formula & system & theory & remark & result \\
\hline
gaseous Si(vinyl)F & name: fluoro(vinyl)silicon & ωB97M-V//ωB97X-D3(BJ) & - & positive-ion energy change on relaxing from the neutral's geometry -0.33 eV; E(anion, optimized) − E(anion, neutral geometry) -0.22 eV \\
gaseous WEtCl5 & name: pentachloro(ethyl)tungsten & ωB97M-V//ωB97X-D3(BJ) & - & change in cation energy upon geometry optimization from the neutral structure (cation rearranges) -2.83 eV; E(anion, optimized) − E(anion, neutral geometry) -0.29 eV \\
gaseous MoCpF & name: (cyclopentadienyl)fluoromolybdenum & ωB97M-V//ωB97X-D3(BJ) & - & positive-ion energy change on relaxing from the neutral's geometry -0.18 eV; E(anion, optimized) − E(anion, neutral geometry) -0.04 eV \\
gaseous InH3(SMe2) & name: (dimethyl sulfide)trihydridoindium & ωB97M-V//ωB97X-D3(BJ) & DFT may falsely share the charge between the ion's pieces & energy change of the cation on relaxation from the neutral geometry (cation consists of weakly bound fragments) -1.38 eV \\
gaseous Ta(GeH3)Cl4 & name: tetrachloro(germyl)tantalum & ωB97M-V//ωB97X-D3(BJ) & - & change in cation energy upon geometry optimization from the neutral structure (cation rearranges) -1.58 eV; E(anion, optimized) − E(anion, neutral geometry) -0.44 eV \\
gaseous VF5 & name: vanadium pentafluoride & ωB97M-V//ωB97X-D3(BJ) & - & positive-ion energy change on relaxing from the neutral's geometry -1.94 eV; E(anion, optimized) − E(anion, neutral geometry) -0.56 eV \\
gaseous GaCl3(AsH3) & name: (arsine)trichlorogallium & ωB97M-V//ωB97X-D3(BJ) & DFT may falsely share the charge between the ion's pieces & energy change of the cation on relaxation from the neutral geometry (cation consists of weakly bound fragments) -1.23 eV \\
gaseous GeClI2 & name: chlorodiiodogermyl radical & ωB97M-V//ωB97X-D3(BJ) & - & positive-ion energy change on relaxing from the neutral's geometry -0.90 eV; E(anion, optimized) − E(anion, neutral geometry) -0.83 eV \\
gaseous IrO2I & name: iododioxoiridium & ωB97M-V//ωB97X-D3(BJ) & - & positive-ion energy change on relaxing from the neutral's geometry -0.04 eV; E(anion, optimized) − E(anion, neutral geometry) -0.39 eV \\
gaseous SF4Cl & name: chlorotetrafluorosulfur & ωB97M-V//ωB97X-D3(BJ) & - & positive-ion energy change on relaxing from the neutral's geometry -1.64 eV; E(anion, optimized) − E(anion, neutral geometry) -1.23 eV \\
gaseous Se(CF3)2 & name: bis(trifluoromethyl)selenium & ωB97M-V//ωB97X-D3(BJ) & - & positive-ion energy change on relaxing from the neutral's geometry -0.36 eV \\
gaseous AsH2(NCO) & name: (isocyanato)arsine & ωB97M-V//ωB97X-D3(BJ) & - & positive-ion energy change on relaxing from the neutral's geometry -0.45 eV \\
gaseous AuF & name: gold monofluoride & ωB97M-V//ωB97X-D3(BJ) & - & positive-ion energy change on relaxing from the neutral's geometry -0.05 eV; E(anion, optimized) − E(anion, neutral geometry) -0.12 eV \\
gaseous FeI(CO) & name: carbonyliodoiron & ωB97M-V//ωB97X-D3(BJ) & - & positive-ion energy change on relaxing from the neutral's geometry -0.56 eV \\
gaseous YCl3(CO) & name: carbonyltrichloroyttrium & ωB97M-V//ωB97X-D3(BJ) & - & positive-ion energy change on relaxing from the neutral's geometry -0.95 eV; E(anion, optimized) − E(anion, neutral geometry) -0.96 eV \\
gaseous InMe(acac) & name: (acetylacetonato)(methyl)indium & ωB97M-V//ωB97X-D3(BJ) & - & positive-ion energy change on relaxing from the neutral's geometry -1.22 eV; E(anion, optimized) − E(anion, neutral geometry) -0.57 eV \\
gaseous NEtMe & name: ethylmethylaminyl radical & ωB97M-V//ωB97X-D3(BJ) & - & change in cation energy upon geometry optimization from the neutral structure (cation rearranges) -4.20 eV; E(anion, optimized) − E(anion, neutral geometry) -0.12 eV \\
gaseous SiCl2I2 & name: dichlorodiiodosilane & ωB97M-V//ωB97X-D3(BJ) & - & positive-ion energy change on relaxing from the neutral's geometry -0.48 eV; E(anion, optimized) − E(anion, neutral geometry) -1.25 eV \\
gaseous Co(CO)(NO)(CNMe) & name: carbonyl(methyl isocyanide)(nitrosyl)cobalt & ωB97M-V//ωB97X-D3(BJ) & spin-contaminated & positive-ion energy change on relaxing from the neutral's geometry -0.42 eV; E(anion, optimized) − E(anion, neutral geometry) -0.84 eV \\
gaseous InCl2(NiPr2) & name: dichloro(diisopropylamido)indium & ωB97M-V//ωB97X-D3(BJ) & - & positive-ion energy change on relaxing from the neutral's geometry -0.60 eV; E(anion, optimized) − E(anion, neutral geometry) -1.51 eV \\
gaseous RhHF2 & name: difluorohydridorhodium & ωB97M-V//ωB97X-D3(BJ) & - & positive-ion energy change on relaxing from the neutral's geometry -0.18 eV; E(anion, optimized) − E(anion, neutral geometry) -0.27 eV \\
gaseous BBrI2 & name: bromodiiodoborane & ωB97M-V//ωB97X-D3(BJ) & - & change in cation energy upon geometry optimization from the neutral structure (cation rearranges) -0.30 eV; E(anion, optimized) − E(anion, neutral geometry) -0.34 eV \\
gaseous RuF(OH) & name: fluoro(hydroxo)ruthenium & ωB97M-V//ωB97X-D3(BJ) & a ground state's spin is unsure & positive-ion energy change on relaxing from the neutral's geometry -0.32 eV \\
gaseous Nb(NMe2)4 & name: tetrakis(dimethylamido)niobium & ωB97M-V//ωB97X-D3(BJ) & - & positive-ion energy change on relaxing from the neutral's geometry -0.83 eV \\
gaseous Sn(SH)3 & name: tris(sulfanyl)tin & ωB97M-V//ωB97X-D3(BJ) & - & positive-ion energy change on relaxing from the neutral's geometry -0.94 eV; E(anion, optimized) − E(anion, neutral geometry) -0.74 eV \\
gaseous Zn(OSiMe3)2 & name: bis(trimethylsiloxo)zinc & ωB97M-V//ωB97X-D3(BJ) & - & positive-ion energy change on relaxing from the neutral's geometry -0.74 eV \\
gaseous Al(SiH3) & name: (silyl)aluminium & ωB97M-V//ωB97X-D3(BJ) & - & positive-ion energy change on relaxing from the neutral's geometry -0.25 eV; E(anion, optimized) − E(anion, neutral geometry) -0.08 eV \\
gaseous GeH2(PH3) & name: dihydrido(phosphine)germanium & ωB97M-V//ωB97X-D3(BJ) & - & positive-ion energy change on relaxing from the neutral's geometry -0.68 eV \\
gaseous CFCl2I & name: dichlorofluoroiodomethane & ωB97M-V//ωB97X-D3(BJ) & - & positive-ion energy change on relaxing from the neutral's geometry -0.19 eV; E(anion, optimized) − E(anion, neutral geometry) -1.11 eV \\
gaseous SiMe3(NHMe) & name: trimethyl(methylamino)silane & ωB97M-V//ωB97X-D3(BJ) & - & positive-ion energy change on relaxing from the neutral's geometry -0.50 eV \\
gaseous 1,4-C6H4(NH2)2 & name: 1,4-diaminobenzene & ωB97M-V//ωB97X-D3(BJ) & - & positive-ion energy change on relaxing from the neutral's geometry -0.59 eV \\
gaseous SiH(SiH3)2 & name: hydridobis(silyl)silicon & ωB97M-V//ωB97X-D3(BJ) & - & positive-ion energy change on relaxing from the neutral's geometry -0.61 eV; E(anion, optimized) − E(anion, neutral geometry) -0.73 eV \\